Computed values

## CaPd2In7 (100) surface [I4/mmm], 9.2 Å thick film
hybrid DFT (HSE06) results
remark: doubtful
DOS within ~0.2 eV of EF: 0.537 states/eV per atom

## Ta2Mo [P4/mmm]
DFT (PBEsol) results
bulk modulus: 230 GPa

## TiNbWAl5 [P4/mmm], Ga substituting for Al (next to 6 Al, 2 Nb, 2 Ti and 2 W), 1 in 20
DFT (PBEsol) results
substitutional energy: 0.07 eV

## InSnI3 [Cmcm], S substituting for I (site 2 of 2), 1 in 18
BEEF-vdW results
total spin magnetic moment of the cell: 1 μ_B
maximum local spin moment: 0.283 μ_B